Formula; Symmetry; System; Theory; Aluminum-27 nuclear quadrupole coupling eQV_zz/h [MHz]; ηQ; Voronoi spin population of the atom [electrons]; s-projected spin magnetization within the atom's PAW sphere [electrons]; PAW-sphere p spin population of the atom [electrons]; Nd↑ − Nd↓ in the atom's PAW sphere [electrons]
wurtzite AlN; P63mc; B on Al's site next to Y on Al's site, charge -1, spin 1/2, about Cs symmetry, nucleus: Al with 4 N at 1.85 to 1.90 Å, 4.6 Å from the atom with the most spin; DFT-HSE06; 2.45; 0.53; 0.007; 0.001; 0.002; 0.001